{"formula": "Al5W", "sg": "P6322, hexagonal", "xc": "MS2", "DOS near EF (about ±0.4 eV) [states/eV per atom]": 0.179}
{"formula": "Zr4Ge2CN", "sg": "P-3m1, trigonal", "xc": "OFR2", "DOS near EF (about ±0.2 eV) [states/eV per atom]": 0.384}
{"formula": "AlGa2AsN2", "sg": "P3m1, trigonal", "xc": "DFT-PBEsol", "Debye temperature (elastic) [K]": 390.0}
{"formula": "TiHfO4", "sg": "Pmc21, orthorhombic", "xc": "WC", "theoretical minimum direct energy gap [eV]": 3.072}